First-principles data

Crystal  Space group  Method  Result
HfZr3V4C6N2  Pm  r2SCAN meta-GGA  mean bond length at the Hf site for 6-fold coordination 2.245 Å; mean bond length at the Zr site for 6-fold coordination 2.270 Å
HfSn2S5Se  Cm  HSE06+D3  mean bond length at the Hf site for 6-fold coordination 2.551 Å; mean bond length at the Sn site for 6-fold coordination 2.591 Å
HfVSn2O8  Immm  HSE06 hybrid DFT  mean bond length at the Hf site for 6-fold coordination 2.068 Å
LiHfZrN3  C2/m  r2SCAN meta-GGA  mean bond length at the Hf site for 6-fold coordination 2.218 Å; mean bond length at the Zr site for 6-fold coordination 2.239 Å